When interstitial H in theta-Al2O3 (space group C2/m) (charge -1, Cs symmetry, atom: the defect's H, with 2 Al as neighbours) is calculated with r²SCAN, the maximum eigenvalue of the atom's 3×3 on-site Hessian block (all other atoms frozen) is 15.5 eV/Å², the on-site IFC (intermediate axis, other atoms fixed) is 11.8 eV/Å², the on-site force constant along the softest direction (all other atoms fixed) is 5.41 eV/Å² and the harmonic ZPE(H) − ZPE(D) is 90 meV.
We ran r²SCAN on a Si–N defect pair (Si_{Al}–N_{i}) in wurtzite aluminum nitride (space group P63mc, hexagonal) (charge 0, Cs symmetry, atom: the defect's Si, with 4 N as neighbours) and found that its maximum eigenvalue of the atom's 3×3 on-site Hessian block (all other atoms frozen) is 47.9 eV/Å², its on-site IFC (intermediate axis, other atoms fixed) is 31.8 eV/Å² and its on-site force constant along the softest direction (all other atoms fixed) is 29.9 eV/Å².